compound  case  method  remark  result
(Sc_Al, V_N) defect pair at the 180° domain wall parallel to (21-30) in hexagonal wurtzite AlN  an IDB* with a kink every 2½ cells, whose step moves those kinks, charge +1, defect at (0.333, 0.667, 0) and (-0.333, 0.333, 0) of the non-polar parent's cell, one defect per 123 Å² of wall  r2SCAN+rVV10  not checked against measurements  domain-wall motion barrier without the defect, for the same wall area 1.518 eV
AlH3(N(CH3)3) adsorbed on Al/Cu-terminated η2-CuAl(001) (axes b < c < a)  -  optB88-vdW//rev-vdW-DF2  the same calculation in rev-vdW-DF2 missed its lab check  binding energy to the surface (negative if bound) -2.17 eV; formation energy referenced to solid Al and gas-phase CH4, NH3 and H2 0.21 eV